When Ru3Cu2 (space group P-3m1) is calculated with DFT-PBE, the DOS within ~0.2 eV of E_F is 1.429 states/eV per atom, the spin polarisation near the Fermi level is -3.16 % and the largest atomic spin magnetic moment is 0.724 μB.
We ran DFT-PBE on Pt7Sb (space group Fm-3m) (remark: doubtful) and found that its DOS within ~0.2 eV of E_F is 1.079 states/eV per atom.
We ran DFT-PBEsol on ScTaAl2 (space group Pmn21) (+1% biaxial strain in the (001) plane) and found that its DOS within ~0.2 eV of E_F is 0.628 states/eV per atom, its strain energy is 1.633 meV/atom and its mean in-plane stress (negative in compression) is 1.455 GPa.
We ran PBE+SOC on SnCuLi (space group P63/mmc) (remark: doubtful) and found that its DOS within ~0.2 eV of E_F is 0.249 states/eV per atom.